ZrHgS₂ (R3̄m), (112̄0) facet, slab thickness = 3.6 Å / DFT-r2SCAN / surface energy: 0.45 J/m2
ZnSiO₃ ilmenite, Si-site Cu (Cu_Si), 1 out of 8 / DFT-PBEsol / net spin moment of the cell: 1 μB / largest spin moment on one atom: 0.451 μB